Simulation summary

Task: estimate the AK13 result for rhombohedral O12Sc6W in #148.
Answer: directionally averaged hole effective mass (harmonic mean) 1.351 m₀

Q: What does PET-MAD-S 1.6 (machine-learned potential) give for Hg5ZnSe5Te in P3 (+3% biaxial strain in the (0001) plane)?
A: The volume per atom is 30.5 Å^3/atom.